DFT results

| compound | symmetry | case | theory | remark | result |
|---|---|---|---|---|---|
| RuCaBa2O6 | Fm-3m | - | MACE-MPA-0 (machine-learned potential) | not the ground state | formation energy from the elements -2.32 eV/atom |
| gamma-K2CO3 | - | neutral v_C center, 24-atom cell | HSE | - | calculated width of the largest electronic gap close to EF 4.195 eV; calculated energy gap between occupied and unoccupied states 4.195 eV |
| Sc2BaS3 | P-3m1 | In_Sc center, 1 in 8 | optB88-vdW | - | density of states N(E) averaged over approximately EF ± 0.4 eV 0.455 states/eV per atom |
| Pd5CuGa6 | Cmmm | - | r2SCAN+D3(BJ) | - | volume 14.1 Å3/atom |
| NiPtIr2La6 | R3 | neutral H_i center, 30-atom cell | HISS | - | density of states N(E) averaged over approximately EF ± 0.4 eV 0.578 states/eV per atom |
| Ni8Co3Fe | P-31m | - | PET-OMat-S (machine-learned potential) | - | elastic tensor component C44 78.53 GPa; Poisson's ratio (Hill) 0.282; isotropic aggregate VP 5.856 km/s; aggregate shear-wave velocity VS 3.228 km/s; Debye temperature from elastic wave velocities 483.8 K |
| Ga4In2Te3Se3 | Cm | - | r2SCAN+D3(BJ) | - | CBM effective mass 0.21 m₀ |
| scheelite-type LuVO4 | I41/a | Ca substituting for Lu, 1 in 4 | WC | - | net spin magnetic moment per cell 0.977 μ_B; largest local spin magnetic moment μ_spin 0.108 μ_B |
| InAgMg14 | P4/mmm | neutral v_Mg center (site 5 of 5), 32-atom cell, from the pure elements | PET-OMat-S (machine-learned potential) | - | formation enthalpy 0.66 eV |
| BiMg2N(11-20) surface | R-3m | 4.9 Å film | r²SCAN | - | nearest-neighbor distance averaged over all atoms 2.305 Å; height difference between the highest and lowest nuclei in the film 3.131 Å; min. internuclear distance 1.986 Å |
| Ni4TiZrHfAsP3 | Pm | - | HSE | doubtful: it includes the strain energy of another functional's geometry | formation energy referenced to the Pm phases of HfZrTiNi4As4 and HfZrTiNi4P4 -11.36 meV/atom |
| L12 Ir3Ta | Pm-3m | Pt_Ir center, 1 in 24 | r²SCAN | - | density of states N(E) averaged over approximately EF ± 0.4 eV 0.338 states/eV per atom |
| AlCa2F8 | C2/m | - | LDA | - | density of states N(E) averaged over approximately EF ± 0.4 eV 0.981 states/eV per atom |
| Au3Hf2(100) surface | P4/nmm | 3.5 Å film | r2SCAN+SOC | doubtful: it includes the strain energy of another functional's geometry | surface formation energy 1.75 J/m^2 |
| KBr3 | P-1 | (001) surface, 7.0 Å film | N12-SX | - | VBM depth below vacuum 6.79 eV |
| Al4NP3 | Amm2 | Ga_Al center (next to 4 P), 1 in 24 | r²SCAN | - | substitution energy E_sub 0.40 eV |
| Lu2Ba2O5 | C2/m | - | r²SCAN | - | formation energy from the elements -3.36 eV/atom |
| Fe2Y2CSi2 | C2/m | neutral Y_Fe center, 28-atom cell | HSE | - | density of states N(E) averaged over approximately EF ± 0.4 eV 0.333 states/eV per atom |
| Pt2Ir2La2P3 | I-4m2 | - | r²SCAN | - | density of states N(E) averaged over approximately EF ± 0.2 eV 0.373 states/eV per atom |
| Ta4ZrC5 | I4/mmm | - | optPBE-vdW | - | density of states N(E) averaged over approximately EF ± 0.2 eV 0.308 states/eV per atom |
| CrRb3O8 | I-42m | - | r²SCAN | - | largest local spin magnetic moment μ_spin 1.123 μ_B |
| Al2Ge2O7 | P21/c | (010) surface, 4.8 Å film | r²SCAN | - | surface formation energy 0.74 J/m^2 |
| ZrPdAs2 | P4/nmm | - | PET-OMAD-S (machine-learned potential) | - | minimum optical phonon frequency ω_min at the Γ point (imaginary modes negative) 62.96 cm-1 |
| MgP2 | P43212 | Ca_Mg center, 1 in 16 | BLYP | - | calculated width of the largest electronic gap close to EF 1.500 eV; calculated energy gap between occupied and unoccupied states 1.500 eV |
| Ag3Pt2(101) surface | I4/mmm | 8.3 Å film | r²SCAN | - | nearest-neighbor distance averaged over all atoms 2.718 Å; height difference between the highest and lowest nuclei in the film 7.236 Å; min. internuclear distance 2.571 Å |
| La6CN2 | P-1 | - | HISS | - | density of states N(E) averaged over approximately EF ± 0.2 eV 0.742 states/eV per atom |
| Ga2IrZr | Cmcm | - | r²SCAN | - | formation energy from the elements -0.77 eV/atom |
| GaAg2Mg6 | P-3m1 | neutral v_Mg center (next to 3 Ag, 1 Ga and 10 Mg), 36-atom cell, from the pure elements | OFR2 | doubtful: it includes the strain energy of another functional's geometry | formation enthalpy 0.48 eV |
| GaCoRuTa(110) surface | F-43m | 8.5 Å film | GGA-PBEsol | - | density of states N(E) averaged over approximately EF ± 0.2 eV 0.556 states/eV per atom; largest local spin magnetic moment μ_spin 0.000 μ_B |
| WSrO4 | C2/c | Ni_W center, 1 in 4 | r²SCAN | - | substitution energy E_sub 11.09 eV |
| CoPtO2 delafossite | - | Zr_Pt center, 1 in 7 | r2SCAN+rVV10 | - | density of states N(E) averaged over approximately EF ± 0.4 eV 0.284 states/eV per atom |
| ordered GaSe0.75S0.25 | C2/m | neutral v_Se center (site 2 of 3), 32-atom cell, from the pure elements | HSE06+D3(BJ) | doubtful: it includes the strain energy of another functional's geometry | formation enthalpy 3.51 eV |